amorphous Ga-Zn oxide (Ga:Zn = 1:2), O atom (bonded to 1 Ga and 3 Zn; 3.08 Å from the defect) at interstitial H (charge +1; as a hydroxyl; nearest metals Zn at 2.5 Å, Zn at 2.5 Å, Zn at 2.5 Å, Zn at 2.8 Å and Zn at 2.8 Å) by r²SCAN (remark: such values missed their lab check; a learned potential made the glass) -> quadrupole coupling C_Q of ¹⁷O -2.51 MHz, field-gradient asymmetry η 0.52
oxidative attack of H2O2 together with NH3 on the Si–Si bond of the silicon model cluster SiH2(OH)-SiH3 in water, nonconcerted oxidation, 3 additional explicit H₂O, 1 M preformed etchant complex by r²SCAN-D4/SMD//B3LYP-D4 (remark: this method missed its lab check; the change with temperature is unreliable) -> log10 of the Eyring rate per bond in s⁻¹ (80 °C, 1 mol/L of preassociated etchant) 7.2
a-GaZnO (Ga:Zn = 1:1), Ga atom (bonded to 4 O at 1.84 to 1.92 Å), undefected host, quenched structure no. 3 by HSE06 on r²SCAN geometries (remark: such values missed their lab check; a learned potential made the glass) -> quadrupole coupling C_Q of ⁷¹Ga 13.6 MHz
free-standing (0001) La2O3 slab (hexagonal, P-3m1) comprising 6 cation layers, indexed on a 3.9 × 3.9 × 6.1 Å cell, 2×2 supercell, clean, 1 Y substituting for La per 53 Å² cell in the second cation layer by r²SCAN+rVV10 (remark: not checked against measurements; the k-mesh can miss a band edge) -> ionisation energy (face near the dopants) 5.61 eV, ionisation energy (far face) 5.59 eV, electron affinity (face near the dopants) 1.36 eV, electron affinity (far face) 1.34 eV, calculated band gap (counting any surface states) 4.24 eV